DFT results

Task: estimate the PBEsol+DMFT result for the (10-10) surface of WCo5 [P-62m] (7.5 Å film).
Answer: highest long-lived on-site d-electron moment in the paramagnetic (PM) phase 0.916 μ_B, max. instantaneous d moment 1.619 μ_B and quasiparticle mass enhancement factor m*/mb 2.188

Task: estimate the r2SCAN meta-GGA result for TiMnO4 [I-4m2, #119].
Answer: largest local spin magnetic moment μ_spin 2.831 μ_B

Q: What does HSE06 hybrid DFT give for a Mn atom occupying a vanadium lattice site (site 1 of 2) in V4Mo3 [R-3m, #166] (1 in every 16 substituted)?
A: The substitution energy is 1.59 eV.

Q: What does PBEsol+U+SOC give for a neutral native Cl interstitial in CsFeCl4 [Pnma, #62] (supercell size: 24 atoms) (remark: doubtful)?
A: The calculated widest gap in the density of states around EF is 1.182 eV.

Q: What does MACE-MPA-0 (machine-learned potential) give for BaSrCa2Sb2O [I4mm, #107]?
A: The cell volume per atom is 29.5 Å³ per atom.

Task: estimate the PBEsol+U result for the (001) surface of Rb2CrCl4 [I4/mmm] (7.9 Å film).
Answer: work function Φ 2.83 eV

Q: What does PBEsol+DMFT give for Rb2AgCrCl6 [R-3, #148]?
A: The highest long-lived on-site d-electron moment in the paramagnetic (PM) phase is 3.122 μ_B and the max. instantaneous d moment is 3.282 μ_B.

Q: What does SCAN+rVV10 give for 4H-Ag(11-20) surface (film thickness 5.7 Å) (remark: doubtful)?
A: The average DOS within approximately ±0.2 eV of the Fermi level is 0.435 states/eV per atom.

Q: What does GGA-PBEsol give for Sb substituting for As (6-fold site) in SrCaZnAs2 [Cmc21] (1 in 12)?
A: The substitution energy is 0.49 eV.

Task: estimate the r2SCAN meta-GGA result for a 2D sheet of U4O8BrCl3.
Answer: largest local spin magnetic moment μ_spin 0.853 μ_B and enthalpy of mixing from the two-dimensional end members UO2Br and UO2Cl of the same structure type -1.081 meV atom⁻¹

Task: estimate the DD-r²SCANH result for the neutral Hf vacancy in Hf2SnGeO8 [C2/m, #12] (supercell size: 36 atoms).
Answer: calculated energy separation between the highest filled and lowest empty states 2.954 eV, net spin magnetisation per cell 4 μ_B and largest local spin magnetic moment μ_spin 0.768 μ_B

Q: What does HSE06 hybrid DFT give for FeAuZn(001) surface [P4/nmm, #129] (film thickness 9.5 Å) (remark: doubtful: it includes the strain energy of another functional's geometry)?
A: The surface energy is 0.97 J/m².

Q: What does r²SCAN+D3(BJ) give for a neutral native Cd interstitial in CdHg2S2Se [C2, #5] (24-atom cell, μi = μi(pure element))?
A: The energy of formation is 1.24 eV.

Q: What does DFT-LDA give for the (010) surface of Sr3Cd2P4 [C2/m] (6.4 Å film) (remark: doubtful: the cells may differ in a second way, such as a distortion that only some of them made, so their differences needn't come from the stated change)?
A: The CBM depth below vacuum is 3.00 eV.

Q: What does DFT-LDA give for FeRh2Se4 [P-1, #2]?
A: The calculated energy separation between the highest filled and lowest empty states is 0.000 eV.

Task: estimate the revTPSS result for Cl substituting for S (3-fold site) in LaCr6S8 [R-3] (1 in 16) (remark: doubtful: it includes the strain energy of another functional's geometry).
Answer: substitution energy -0.03 eV